## MgPb3S4 (R-3m)
r²SCAN results
average volume per atom: 24 A^3/atom

## stannite-type CuMn2InSe4 (I-42m), Fe substituting for Mn, 1 in 8
r2SCAN+rVV10 results
total spin magnetic moment of the cell: 1 μ_B
maximum atom-resolved spin moment: 4.328 μ_B

## monoclinic Hf2SnSSe5 (Cm), 2D slab, 1L
LDA results
electron affinity: 5.9 eV

## tetragonal NbNiAl2 (P4/mmm)
SCAN+rVV10 results
average DOS within approximately ±0.4 eV of the Fermi level: 0.394 states/eV per atom